Calculated properties

In2TeS [Pmn21] by PET-OMat-S (machine-learned potential) -> mean atomic volume 31.1 Å³ per atom
GaGe [Cmc21, no. 36] by PBEsol -> mean atomic volume 21.1 Å³ per atom